DFT results

We ran r2SCAN meta-GGA on K substituting for Rb in RbBS3 (P21/c) (1 in 8) (remark: doubtful: the cell isn't fully relaxed) and found that its ΔE_sub is 0.13 eV.